With PBE, we obtain for the tetragonal Ni₂Cu₃(110) surface [I4/mmm, #139] (film thickness 3.5 Å) a density of states within about 0.2 eV of the Fermi energy of 1.185 states/eV per atom, a spin polarisation in the vicinity of the Fermi level of -67.41 % and a max. atomic spin moment ms of 0.502 Bohr magnetons.
With PBE, we obtain for the (100) surface of SrNi2Ge2 [I4/mmm] (4.2 Å film) an E_vac − EF of 3.64 eV.
With HSE06, we obtain for trigonal InAl₅As₆ [P3m1, #156] a theoretical E_gap of 1.81 eV.
Calculations on the monoclinic Ag₄GeCS₆(010) surface [Cm, #8] (film thickness 17.7 Å) with HSE06 yield an IP of 6.14 eV.